{"compound": "NpO2", "space_group": "Fm-3m", "system": "(110) surface, 3.8 Å film", "method": "r2SCAN+SOC", "remark": "doubtful: it includes the strain energy of another functional's geometry", "surface energy per unit area [J/m²]": 1.15}
{"compound": "B1 GaN", "system": "cadmium substituting for gallium (CdGa), 1 in every 27 substituted", "method": "DFT-LDA", "remark": "doubtful: the moment doesn't fit the electron count, so bands are partly filled on this k-mesh", "total magnetization of the cell [Bohr magnetons]": 0.556, "max. atomic spin moment ms [Bohr magnetons]": 0.039}
{"compound": "tantalum telluride (Ta2Te3)", "system": "sulfur substituting for tellurium (STe) (site 2 of 3) in a sheet, 1 in every 18 substituted", "method": "r2SCAN+SOC", "remark": "doubtful: it includes the strain energy of another functional's geometry", "ΔE_sub [eV]": -1.11}
{"compound": "cesium rubidium lanthanum oxide (CsRbLa2O4)", "space_group": "P-6m2, #187", "system": "(11-20) face, thickness t = 5.6 Å", "method": "HSEsol", "theoretical direct band gap [eV]": 2.357}
{"compound": "cadmium selenide (CdSe)", "space_group": "P42/mnm, #136", "system": "(001) face, thickness t = 6.5 Å", "method": "r²SCAN", "surface energy per unit area [J/m²]": 0.40}
{"compound": "magnesium yttrium copper silicide (Mg3Y3CuSi2)", "space_group": "P-62m, #189", "system": "(10-10) face, thickness t = 18.5 Å", "method": "GGA-PBEsol", "electronic DOS in a window of about ±0.2 eV centered on the Fermi energy [states/eV per atom]": 0.437}
{"compound": "Zr-V-Fe-W compound Zr4V3Fe3W2", "space_group": "R-3m, #166", "method": "GGA-PBEsol", "average volume per atom [Å3/atom]": 15.6}
{"compound": "Ta4Ti3C7", "space_group": "R3m", "system": "Hf substituting for Ti (site 2 of 3), 16.7% Hf", "method": "r²SCAN", "electronic DOS in a window of about ±0.4 eV centered on the Fermi energy [states/eV per atom]": 0.272}
{"compound": "Ba2AgHg3Ga6", "space_group": "P-6m2", "method": "GGA-PBEsol", "bulk modulus B [GPa]": 52}
{"compound": "Ti-Ni-Al compound TiNiAl5", "space_group": "P4/mmm, #123", "method": "HSEsol", "average volume per atom [Å3/atom]": 14.9}
{"compound": "Ca-Au-Ga-Al compound CaAu2GaAl", "space_group": "P4/nmm, #129", "system": "(100) face, thickness t = 6.5 Å", "method": "optPBE-vdW", "remark": "doubtful", "electronic DOS in a window of about ±0.2 eV centered on the Fermi energy [states/eV per atom]": 0.480}
{"compound": "Co2Ge", "space_group": "P4/nmm", "method": "HSE", "electronic DOS in a window of about ±0.4 eV centered on the Fermi energy [states/eV per atom]": 0.307, "spin polarization ratio near the Fermi energy [%]": 6.40, "max. atomic spin moment ms [Bohr magnetons]": 1.924}
{"compound": "lanthanum gold oxide (LaAuO)", "space_group": "R-3m, #166", "system": "(11-20) face, thickness t = 10.1 Å", "method": "MACE-MPA-0 (machine-learned potential)", "surface energy per unit area [J/m²]": 0.68}
{"compound": "Ru-Pt-Ag compound Ru2PtAg", "space_group": "R3m, #160", "method": "r2SCAN+SOC", "electronic DOS in a window of about ±0.2 eV centered on the Fermi energy [states/eV per atom]": 0.825, "average Fermi velocity [10⁵ m/s]": 4.848}
{"compound": "Cs2PbCl2At2", "space_group": "I4/mmm, #139", "system": "(100) face, thickness t = 5.7 Å", "method": "r²SCAN", "surface energy per unit area [J/m²]": 0.13}
{"compound": "Ti2CSb", "space_group": "R-3m, #166", "method": "GGA-PBEsol", "bulk modulus B [GPa]": 139}
{"compound": "copper zirconium sulfide (Cu2ZrS3)", "space_group": "C2/m, #12", "system": "(001) face, thickness t = 12.8 Å", "method": "HISS", "theoretical direct band gap [eV]": 1.816}
{"compound": "Mg-La-Y compound Mg5LaY2", "space_group": "I4/mmm, #139", "system": "neutral boron interstitial defect (B_i), 40-site supercell", "method": "DFT-LDA", "electronic DOS in a window of about ±0.4 eV centered on the Fermi energy [states/eV per atom]": 0.777}
{"compound": "Ag-Au-Al compound Ag4Au4Al", "space_group": "Cm, #8", "method": "PET-OMAD-S (machine-learned potential)", "aggregate shear-wave velocity VS [km/s]": 1.501, "Debye temperature ΘD from the average sound velocity [K]": 198.2}
{"compound": "scandium sulfide (Sc2S3)", "space_group": "P-3m1, #164", "system": "two-dimensional structure, 1-layer-thick film", "method": "GW (G₀W₀@r2SCAN)", "theoretical direct band gap [eV]": 4.520, "measured": "bulk Sc2S3 (Fddd): band gap 2.8 eV"}
{"compound": "cesium potassium cadmium phosphide (Cs2K2CdP2)", "space_group": "R-3m, #166", "system": "(11-20) face, thickness t = 11.5 Å", "method": "r²SCAN", "conduction band minimum below the vacuum level [eV]": 1.71}
{"compound": "Fe-Co-Pt-Ni compound Fe2CoPt5Ni2", "space_group": "P2/m, #10", "system": "neutral platinum vacancy (VPt) (next to 6 Fe, 2 Ni and 4 Pt), vs. pure elements, 40 atoms/cell", "method": "MACE-MPA-0 (machine-learned potential)", "formation enthalpy [eV]": 1.90}
{"compound": "Ti-V compound TiV7", "space_group": "R-3m, #166", "system": "neutral vanadium antisite on the titanium site, 32-atom cell, Ti-rich growth conditions", "method": "SOGGA", "remark": "doubtful: it includes the strain energy of another functional's geometry", "formation enthalpy [eV]": -0.23}
{"compound": "Ba-Rh-Au compound Ba5RhAu2", "space_group": "Pbam, #55", "system": "neutral barium vacancy (VBa) (next to 2 Rh), vs. pure elements, 32 atoms/cell", "method": "SevenNet-0 (machine-learned potential)", "formation enthalpy [eV]": 1.37}